Formula, Symmetry, Functional, Remark, Energy of mixing from In3Ga2P2As3 and In3Al2P2As3 in the R3m structure [meV/atom]
monoclinic In3AlGaP2As3, Pm, hybrid DFT (HSE06), -, 0.642
In6AlGa3P4As6, Pm, PBE0, doubtful: it includes the strain energy of another functional's geometry, -2.086